HSE06 run on AlNi7 (space group I4/mmm), (100) plane strained biaxially by +1.5% (remark: doubtful) finished: strain energy = 1.191 meV atom⁻¹, average of the two in-plane principal stresses (tension taken as positive) = 3.127 GPa
r2SCAN+D3(BJ)-ATM run on tetragonal scheelite bismuth vanadate, +2% biaxial (001) strain at constant perpendicular cell length finished: strain energy = 10.32 meV atom⁻¹, average of the two in-plane principal stresses (tension taken as positive) = 6.239 GPa
CHGNet 0.3.0 (machine-learned potential) run on hexagonal titanium diboride, -0.75% [11-20] uniaxial strain finished: strain energy = 0.285 meV atom⁻¹, applied uniaxial stress (σ > 0 for tension) = -1.258 GPa
PBEsol run on Cd5Mg2STe6 (space group R3m), (0001) plane strained biaxially by +1.2% finished: strain energy = 2.023 meV atom⁻¹, average of the two in-plane principal stresses (tension taken as positive) = 0.827 GPa
MACE-MPA-0 (machine-learned potential) run on Cu2LaLuO2Se2 (space group P4mm), (100) plane strained biaxially by +1% finished: strain energy = 1.382 meV atom⁻¹, average of the two in-plane principal stresses (tension taken as positive) = 1.258 GPa
PET-OMat-S+D3(BJ) (machine-learned potential) run on GeTe2 (germanium ditelluride) (space group Fdd2), (001) plane strained biaxially by -3% finished: strain energy = 6.611 meV atom⁻¹, average of the two in-plane principal stresses (tension taken as positive) = -1.012 GPa
rVV10 run on ZrSnPtS6 (space group P3m1), +2.25% shear strain between [11-20] and [1-100] finished: strain energy = 1.830 meV atom⁻¹, shear stress = 1.189 GPa
rev-vdW-DF2 run on Ta2O5 (space group Cmmm), +1.8% shear strain between [100] and [010] finished: strain energy = -0.049 meV atom⁻¹, shear stress = 0.119 GPa
HSEsol run on Cu3Au-type GeMn3, (001) plane strained biaxially by -1% (remark: doubtful) finished: strain energy = 1.017 meV atom⁻¹, average of the two in-plane principal stresses (tension taken as positive) = -0.966 GPa
GFN1-xTB (tight binding) run on ordered In0.5Al0.5P (space group P-4m2), (100) plane strained biaxially by +1.5% finished: strain energy = 3.973 meV atom⁻¹, average of the two in-plane principal stresses (tension taken as positive) = 1.776 GPa
rigid-ion Morse (force field) run on ordered Mg0.75Zn0.25O (space group P3m1), -2% [0001] uniaxial strain finished: strain energy = 1.753 meV atom⁻¹, applied uniaxial stress (σ > 0 for tension) = -2.227 GPa
PET-MAD-S 1.6 (machine-learned potential) run on zinc aluminate spinel (space group Fd-3m), (110) plane strained biaxially by -1% finished: strain energy = 2.395 meV atom⁻¹, average of the two in-plane principal stresses (tension taken as positive) = -4.126 GPa
GAM run on ordered Ge0.125Si0.875 (space group Pmm2), +2% [001] uniaxial strain finished: strain energy = 3.087 meV atom⁻¹, applied uniaxial stress (σ > 0 for tension) = 2.701 GPa
PET-OMat-S (machine-learned potential) run on chalcopyrite copper indium diselenide (space group I-42d), (110) plane strained biaxially by +1.6% finished: strain energy = 3.917 meV atom⁻¹, average of the two in-plane principal stresses (tension taken as positive) = 1.508 GPa
PBEsol run on CaBi2SnO6 (space group R3), -0.5% uniaxial strain along [11-20] finished: strain energy = 0.090 meV atom⁻¹, applied uniaxial stress (σ > 0 for tension) = -0.390 GPa
GFN1-xTB (tight binding) run on rock-salt lead selenide (space group Fm-3m), [110], [001] shear strain component = +4.5% finished: strain energy = 2.696 meV atom⁻¹, shear stress = 0.726 GPa
PBEsol run on beta-gallium oxide (space group C2/m), ε = +2% along [010], all other strain components zero finished: strain energy = 4.214 meV atom⁻¹, applied uniaxial stress (σ > 0 for tension) = 6.277 GPa
PET-OMAD-S (machine-learned potential) run on ZrPtSn (space group F-43m), +3% uniaxial strain along [001] finished: strain energy = 8.095 meV atom⁻¹, applied uniaxial stress (σ > 0 for tension) = 4.056 GPa
PET-OMAD-S (machine-learned potential) run on Ti2Rh (space group I4/mmm), -2.4% biaxial strain in the (001) plane finished: strain energy = 11.87 meV atom⁻¹, average of the two in-plane principal stresses (tension taken as positive) = -5.154 GPa
PET-OMat-S (machine-learned potential) run on NaYO2 (sodium yttrium oxide) (space group P63/mmc), -2% [11-20] uniaxial strain finished: strain energy = 3.519 meV atom⁻¹, applied uniaxial stress (σ > 0 for tension) = -3.942 GPa
HSE06 run on Ca5NbO6 (space group C2/m), +2.4% [100] uniaxial strain finished: strain energy = 4.698 meV atom⁻¹, applied uniaxial stress (σ > 0 for tension) = 4.787 GPa
LDA+SOC run on MgSc2GeO6 (space group P-3m1), -0.8% biaxial strain in the (0001) plane finished: strain energy = 0.899 meV atom⁻¹, average of the two in-plane principal stresses (tension taken as positive) = -1.606 GPa
PET-OMat-S (machine-learned potential) run on FGeLaN2 (space group Cmcm), ε = -2.4% along [100], all other strain components zero finished: strain energy = 3.814 meV atom⁻¹, applied uniaxial stress (σ > 0 for tension) = -3.093 GPa
CAM-B3LYP run on CsF6GaSn (space group P1), ε = -3.6% along [001], all other strain components zero finished: strain energy = 1.546 meV atom⁻¹, applied uniaxial stress (σ > 0 for tension) = -0.728 GPa
r2SCAN run on CuPt-type In0.5Ga0.5P, +3% biaxial (10-10) strain at constant perpendicular cell length finished: strain energy = 22.11 meV atom⁻¹, average of the two in-plane principal stresses (tension taken as positive) = 4.878 GPa
r2SCAN+rVV10 run on TiS3 (space group Cmcm), +1.5% biaxial strain in the (010) plane, other dimensions held finished: strain energy = 4.197 meV atom⁻¹, average of the two in-plane principal stresses (tension taken as positive) = 2.295 GPa
r2SCAN+D3(BJ) run on Br2ClI (space group C2/m), (001) plane strained biaxially by -3% finished: strain energy = 3.542 meV atom⁻¹, average of the two in-plane principal stresses (tension taken as positive) = -0.611 GPa
EDIP (force field) run on lonsdaleite silicon, (0001) plane strained biaxially by +0.75% finished: strain energy = 1.553 meV atom⁻¹, average of the two in-plane principal stresses (tension taken as positive) = 1.643 GPa
LDA run on ISeY (space group Pmmn), (001) plane strained biaxially by -2% finished: strain energy = 7.318 meV atom⁻¹, average of the two in-plane principal stresses (tension taken as positive) = -1.806 GPa
PBEsol run on rutile SnO2 (space group P42/mnm), -1% biaxial strain in the (100) plane finished: strain energy = 2.075 meV atom⁻¹, average of the two in-plane principal stresses (tension taken as positive) = -2.570 GPa
r2SCAN run on weberite-type La3TaO7 (space group Cmcm), +0.5% uniaxial strain along [100] finished: strain energy = 0.212 meV atom⁻¹, applied uniaxial stress (σ > 0 for tension) = 0.900 GPa
HSE12 run on AsCaP3Pd2 (space group Imm2), (001) plane strained biaxially by -1.2% finished: strain energy = 3.818 meV atom⁻¹, average of the two in-plane principal stresses (tension taken as positive) = -2.673 GPa